DFT results

With HSE06 on r2SCAN+rVV10 geometries, we obtain for a free-standing (001) film of 2 cation layers cut from monoclinic (P21/c) HfO2 (with 2 H2O taken up on each face per 26 Å² cell) (remark: the same calculation in r2SCAN+rVV10 missed its lab check; the bare film is only metastable) a reaction energy per H2O taken up by the bare film (negative if exothermic) of -1.499 eV. With PBEsol on r2SCAN+rVV10 geometries, we obtain for a free-standing (100) slab of antipolar orthorhombic (Pbca) Hf0.5Zr0.5O2 with 6 cation layers (indexed using lattice parameters 10.0, 5.2 and 5.1 Å, Hf planes alternating with Zr planes, 2 O-to-NH exchange(s) per 27 Å² on each of the two surfaces) (remark: not checked against measurements; the bare film is only metastable) a substitution energy relative to the clean slab, per O replaced by NH, with NH3 as reactant and H2O as by-product (negative if exothermic) of 0.784 eV. Calculations on a Pbcn ZrO2 (010) slab in vacuum (6 cation layers) (top and bottom surfaces each with 1 H2O added per 26 Å², Miller indices of the 5.0 × 5.6 × 5.2 Å cell) with r2SCAN+rVV10 (remark: this method missed its lab check; the Pbcn crystal isn't quite a minimum; the bare film is only metastable; it may have no barrier to the lower form; only metastable) yield a reaction energy per H2O taken up by the bare film (negative if exothermic) of -3.400 eV.